At the RPBE+D3 level, a nanosheet of ordered SnSe0.5S0.5Te shows a work function of 5.05 eV.
According to r2SCAN+D3(BJ), a nanosheet of CdCl2 [P-4m2, no. 115] (5 layers) has an electron affinity of 4.50 eV.
According to GGA-PBEsol, tellurium at the antimony position (Te_Sb) (next to 4 In) in ordered In0.5Ga0.5Sb [R3m, no. 160] (6.25% Te) (remark: doubtful) has a density of states within about 0.4 eV of the Fermi level of 0.113 states/eV per atom.
At the HSE06@PBE level, zinc-blende AlP(110) (7.8 Å film) shows an ionization potential of 6.25 eV.
At the LDA level, ordered Cd0.4Zn0.6S0.6Se0.4 [R3m, no. 160] shows a volume of 22.0 Å³/atom.
According to r²SCAN, a neutral platinum vacancy defect (Vac_Pt) (next to 2 Ge, 4 Pd and 4 Si) in ordered PdPtGe0.5Si1.5 [Pm, no. 6] (32-atom cell, from the pure elements) (remark: doubtful: it includes the strain energy of another functional's geometry) has a formation energy of 2.41 eV.
According to TPSS, In3AlSb3N [R3m, no. 160] has a volume of 27.8 Å³/atom.
At the GGA-PBE level, selenium at the sulfur position (Se_S) in ordered Zn0.25Cd0.75S [P-43m, no. 215] (1 in 16) shows a calculated widest gap near the Fermi level of 1.150 eV and a calculated gap between filled and empty levels of 1.150 eV.
At the rVV10 level, a neutral Se vacancy (3-fold site) in Sb6SSe4Te4 [Cm] (30-atom cell, from the pure elements) shows a formation energy of 1.49 eV.
According to r²SCAN, tantalum at the zirconium position (Ta_Zr) in Zr2PbMgS6 [Pm, no. 6] (1 in 6) (remark: doubtful) has a substitution energy of 2.38 eV.
At the LDA level, a neutral phosphorus vacancy defect (Vac_P) in Si2P2O [Cmc21, no. 36] (30-atom cell, from the pure elements) (remark: doubtful: it includes the strain energy of another functional's geometry) shows a formation energy of 3.20 eV.
At the PBE0 level, a neutral scandium vacancy defect (Vac_Sc) in ordered Sc0.5In0.5N [P4/mmm, no. 123] (32-atom cell) shows a calculated widest gap near the Fermi level of 1.254 eV, a calculated gap between filled and empty levels of 0.000 eV, a net spin moment of the cell of 1 μB and a largest spin moment on one atom of 0.170 μB.